Computed values

According to PET-OMAD-S (machine-learned potential), Rb2LiIrI6 (space group P-3m1) has a V/N of 38.2 Å3/atom.